DFT results

[GGA-PBEsol] Sr2AgMg in Amm2 (remark: without LO-TO splitting): ω_max(Γ) = 209 cm⁻¹
[r2SCAN+SOC] MoSe₃Te₃Zr₂ in P3m1, no. 156: DOS near E_F (about ±0.2 eV) = 0.325 states/eV per atom
[PET-MAD-S 1.6+D3(BJ) (machine-learned potential)] ScHAt2 in P63/mmc (remark: without LO-TO splitting): ω_max(Γ) = 851 cm⁻¹
[r2SCAN+rVV10] CaLa₂OPt in P4/mmm, no. 123: DOS near E_F (about ±0.2 eV) = 0.669 states/eV per atom